First-principles data

- tetragonal Y2ZnAlC (space group P4/mmm): HSE06 volume 19.4 Å³/atom